DFT results

At the r²SCANh level, chalcopyrite LiAlTe2 (remark: without LO-TO splitting) shows a highest zone-center phonon of 341 cm⁻¹.
At the r²SCANh level, orthorhombic Pb2PtO4 [Pbam] (remark: without LO-TO splitting) shows a highest zone-center phonon of 625 cm⁻¹.
According to PBE0, K2B4O7 [P-1] (remark: without LO-TO splitting) has a highest zone-center phonon of 1472 cm⁻¹.
According to HSE06, monoclinic SmIO5 [C2/c] (remark: without LO-TO splitting) has a highest zone-center phonon of 848 cm⁻¹.
At the r2SCAN level, Gd3GaO6 [Cmc21] (remark: without LO-TO splitting) shows a highest zone-center phonon of 663 cm⁻¹.
According to r²SCAN+U, rhombohedral Mn3TeO6 [R-3] (remark: without LO-TO splitting) has a highest zone-center phonon of 708 cm⁻¹.
At the r²SCAN0 level, brüggenite (Ca(IO3)2·H2O) (remark: without LO-TO splitting) shows a highest zone-center phonon of 3755 cm⁻¹.
At the r²SCAN0 level, orthorhombic Al9Si2O16(BO3) [Pmn2_1] (remark: without LO-TO splitting) shows a highest zone-center phonon of 1384 cm⁻¹.